Calculated properties

| crystal | system | functional | remark | result |
|---|---|---|---|---|
| bare amorphous HfO2 surface | etch step *HfF + HF(g) → *HfF-F + H (on 1 O) (HF splitting its H-F bond; once the site has reacted with 1 HF), surface unit cell of 1.19 nm² | transition-state theory on ωB97M-V//r2SCAN+rVV10 | not checked against measurements; one patch of a glass that a learned potential made | log10 of the rate of crossing the barrier in s⁻¹ (from the gas at 1 Torr, per free site, 250 °C) 4.1; log10 of the rate of crossing the barrier in s⁻¹ (from the gas at 1 Torr, per free site, 600 °C) 3.5; log10 of the rate constant of crossing the barrier in s⁻¹ (from the adsorbed state, 25 °C) 6.0; log10 of the rate constant of crossing the barrier in s⁻¹ (from the adsorbed state, 250 °C) 8.6; log10 of the rate constant of crossing the barrier in s⁻¹ (from the adsorbed state, 600 °C) 9.9 |
| reaction HNO3(g) + e⁻ → NO2⁻(g) + OH(g) | parent molecule: nitric acid | ωB97M-V//ωB97X-D3(BJ) | not checked against measurements | thermochemical threshold energy at 0 K -0.17 eV |
| gas-phase reaction Ru(chd)(CO)2 + Si(OH)(CH3)(OSiH3)2 → RuH(OSi(CH3)(OSiH3)2)(chd)(CO)2 | second reactant: a molecular model of a silanol beside a methyl; surface modeled: a low-k organosilicate; chd: 1,3-cyclohexadiene | PBE0-D3(BJ)//ωB97X-D3(BJ) | not checked against measurements; the new group bends back onto the metal, which a surface may not allow | reaction enthalpy at 298 K -48.9 kJ/mol |
| the reaction C2H4* → CH2CH* + H* on Rh(111) precovered with 4.0 C per nm² | 1.01 nm² cell | RPBE//rev-vdW-DF2 | not checked against measurements | reaction energy (each species adsorbed separately) 0.38 eV |
| gaseous ZrCl3(StBu) | name: (tert-butanethiolato)trichlorozirconium | B2GP-PLYP-D3(BJ)//ωB97X-D3(BJ) | not checked against measurements | vertical ionization energy 9.34 eV; adiabatic ionization energy 8.90 eV; vertical electron affinity 1.07 eV; adiabatic electron affinity 1.46 eV; anion vertical detachment energy 1.73 eV |
| NaCl-type tin monophosphide | monocrystalline with (111) top facet, current flow along [10-1], zero surface specularity | r2SCAN + a Boltzmann size-effect model | not checked against measurements; its bulk resistivity comes from a calculation that missed its lab check | square-wire resistivity at 295 K (5 nm wide) 28.9 μΩ cm; square-wire resistivity at 295 K (10 nm wide) 18.8 μΩ cm; square-wire resistivity at 295 K (20 nm wide) 13.7 μΩ cm |
| [Ce(H2O)9]⁴⁺ in the aqueous phase | tricapped trigonal prismatic, singlet | B3LYP-D4/C-PCM with 12 explicit outer waters | - | mean bond length from Ce to water 2.449 Å; mean number of hydrogen bonds donated to the outer waters 18; mean number of hydrogen bonds accepted from the outer waters 1 |
| α-quartz silica | Ga-on-Si substitution (Ga_Si), charge +1, spin 1, about C1 symmetry, nucleus: O with 1 Si at 1.61 Å and 1 Ga at 1.74 Å, 2.86 Å from the atom with the most spin | DFT-HSE06 | HSE06, which gave the structure, may spread the hole too far | isotropic ¹⁷O hyperfine coupling a -3.27 MHz; axial ¹⁷O hyperfine coupling b (A∥ = a + 2b) 4.17 MHz; quadrupole coupling eQVzz/h of ¹⁷O -5.71 MHz; field-gradient asymmetry η 0.42; net spin on the atom (in its Voronoi cell) 0.090 electrons; net s spin on the atom (in its PAW sphere) 0.002 electrons |
| aqueous-phase reaction of OH⁻ with Si(SiH3)F2-SiH3 (Si cluster model) that breaks the Si-Si bond | plus 3 explicit H2O, etchant conc. 1 M, proceeding associatively | r2SCAN-D4/SMD//B3LYP-D4 | this method missed its lab check | Gibbs energy barrier at 25 °C (largest rise from the reactants or any minimum reached first) 40.4 kJ/mol; log10 of the Eyring rate per bond in s⁻¹ (25 °C, 1 mol/L of etchant) 5.7 |
| amorphous indium gallium oxide with an atomic In:Ga ratio of 3:1 | O atom (bonded to 2 In and 1 Ga; 3.63 Å from the defect) at interstitial H (charge +1; as a hydroxyl; nearest metals In at 2.5 Å, In at 2.7 Å, In at 2.7 Å, Ga at 2.8 Å and Ga at 2.9 Å) | HSE06 on r2SCAN geometries | such values missed their lab check; a learned potential made the glass; includes a lasting rearrangement of the glass | quadrupole coupling C_Q of ¹⁷O 5.00 MHz |
| aluminum nitride | Ni in an interstitial position (Ni_i), uncharged defects, concentration 1×10^20 cm^-3 | HSE06 (partly with r2SCAN force constants) + T-matrix and Boltzmann transport | the same calculation in r2SCAN missed its lab check | mean phonon-defect scattering rate (2 THz) 0.94 ns⁻¹; mean phonon-defect scattering rate (3 THz) 8.9 ns⁻¹; mean phonon-defect scattering rate (4 THz) 110 ns⁻¹; mean phonon-defect scattering rate (6 THz) 75 ns⁻¹; mean phonon-defect scattering rate (8 THz) 89 ns⁻¹; mean phonon-defect scattering rate (12 THz) 89 ns⁻¹ |
| B in place of one Ni atom 5.0 Å below the Ni/Si-terminated NiSi(010) surface | axes b < a < c | r2SCAN+rVV10 on rescaled rev-vdW-DF2 geometries | the same calculation in rev-vdW-DF2 missed its lab check on pure metals | substitution energy (B taken from gaseous BH3 minus 3/2 H2, Ni returned to ferromagnetic solid Ni) 2.00 eV |